Calculated properties

Task: estimate the r²SCAN result for LuLaMgSiO6 [R3].
Answer: atomic volume 10.7 A^3/atom

Q: What does MACE-MPA-0 (machine-learned potential) give for NaSiH [P21/m]?
A: The atomic volume is 17.1 A^3/atom.